Computed values

TlBr$_2$ (Pnna) by r2SCAN+rVV10 -> mean Bader effective charge Q$_B$ of Tl 0.90 e, mean Bader effective charge Q$_B$ of Br -0.45 e
La₂CoRuGe₂ (No. 115) by DFT (r2SCAN) -> per-atom electron population of the occupied Ru(4d) states 7.4, barycentre of the filled part of the Ru 4d band referenced to the Fermi energy -2.53 eV, per-atom electron population of the occupied Ge(4s) states 1.3, barycentre of the filled part of the Ge 4s band referenced to the Fermi energy -8.98 eV, per-atom electron population of the occupied Ge(4p) states 2.8, barycentre of the filled part of the Ge 4p band referenced to the Fermi energy -2.98 eV
SmCoAsO (P4/nmm) by DFT (r2SCAN) -> shear modulus μ 55.7 GPa, tensile modulus 142 GPa, Poisson's ratio ν 0.28, density 7.78 g/cm3, bulk modulus B 104 GPa, elastic anisotropy index Aᵁ 0.47
TaNi$_4$ (I4/m) by DFT (r2SCAN) -> E$_{coh}$ (SOC) 5.38 eV per atom
Sr$_2$ZnGa$_7$ (P$\bar{4}$m2) by DFT (r2SCAN) -> unsigned quadrupole coupling constant (QCC) of Zn 13.0 MHz, highest Zn NQR frequency 3.90 MHz
Y3PdAl3Sn2 (P-62m) by DFT (r2SCAN) (remark: metallic, and in good metals electrons carry most of the heat) -> Pugh's ratio B/G 1.72, v$_l$ 4.98 km s⁻¹, transverse elastic wave velocity v$_t$ 2.85 km s⁻¹, mean sound velocity v$_m$ 3.17 km s⁻¹, Debye temperature 337 K, minimum lattice thermal conductivity 0.76 W m-1 K-1
Mg$_3$HfNi$_8$ (R3m) by DFT (r2SCAN) -> theoretical E$_g$^SOC 0.00 eV
La$_2$GaSi (P2$_1$/m) by DFT (r2SCAN) -> elastic modulus c$_{11}$ 113 GPa, elastic modulus c$_{12}$ 27.0 GPa, elastic modulus c$_{13}$ 42.7 GPa, elastic modulus c$_{22}$ 118 GPa, elastic modulus c$_{23}$ 31.4 GPa, elastic modulus c$_{33}$ 107 GPa
Sc$_4$P$_3$Se (Cmmm) by DFT (r2SCAN) -> per-atom electron population of the occupied Sc(3d) states 1.8, barycentre of the filled part of the Sc 3d band referenced to the Fermi energy -3.30 eV, per-atom electron population of the occupied P(3p) states 4.1, barycentre of the filled part of the P 3p band referenced to the Fermi energy -3.23 eV, per-atom electron population of the occupied Se(4p) states 4.7, barycentre of the filled part of the Se 4p band referenced to the Fermi energy -4.70 eV
GdMoC2 (Pnma) by DFT (r2SCAN) -> theoretical energy band gap 0.00 eV
Ba$_4$P$_3$ (Pbam) by r2SCAN+rVV10 -> mean Ba Bader volume 29.4 Å^3, mean P Bader volume 38.9 Å^3
Sc6Ni2Ru (Immm) by DFT (r2SCAN) -> per-atom electron population of the occupied Sc(3d) states 1.9, barycentre of the filled part of the Sc 3d band referenced to the Fermi energy -1.52 eV, per-atom electron population of the occupied Ni(3d) states 8.9, barycentre of the filled part of the Ni 3d band referenced to the Fermi energy -2.28 eV, per-atom electron population of the occupied Ru(4d) states 7.6, barycentre of the filled part of the Ru 4d band referenced to the Fermi energy -1.97 eV